Calculated properties

Compound, Symmetry, Case, Theory, Result
IrTiSi, "Pnma, no. 62", "+3.6% [010] uniaxial strain, lateral dimensions fixed", SevenNet-0 (machine-learned potential), E_strained − E_unstrained 12.32 meV atom⁻¹; uniaxial tensile stress (negative in compression) 7.254 GPa
MoTi3Si3Ge, "Pm, no. 6", -1.5% biaxial strain parallel to (001), PET-MAD-S 1.6 (machine-learned potential), E_strained − E_unstrained 5.542 meV atom⁻¹; mean in-plane stress (negative in compression) -4.041 GPa